| Crystal | Symmetry | System | Theory | Remark | ¹¹⁵In isotropic hyperfine constant [MHz] | Axial component of the ¹¹⁵In hyperfine tensor, (A∥ − a_iso)/2 [MHz] |
|---|---|---|---|---|---|---|
| c-indium oxide | - | vanadium-on-In substitution, charge 0, spin 1, on the In site with 6 O at a mean 2.19 Å, about C2 symmetry, nucleus: In with 6 O at 2.12 to 2.25 Å, 3.35 Å from the atom with the most spin, mean of 2 alike | r2SCAN on HSE06 geometries | the isotropic part lacks core polarization | 62.7 | 0.77 |
| zinc-blende indium phosphide | - | Au-on-In substitution (AuIn), charge +1, spin 3/2, about Td symmetry, nucleus: In with 4 P at 2.56 Å, 7.24 Å from the atom with the most spin, mean of 12 alike | hybrid DFT (HSE06) | the ground state is unsure; the isotropic part lacks core polarization | -1.82 | 0.50 |
| monoclinic HfO2 | P21/c | In on Hf's site next to Nb on Hf's site, charge -1, spin 1/2, about C1 symmetry, nucleus: In with 7 O at 2.12 to 2.39 Å, part of the defect, 3.84 Å from the atom with the most spin | r2SCAN on HSE06 geometries | the isotropic part lacks core polarization | 138 | 1.80 |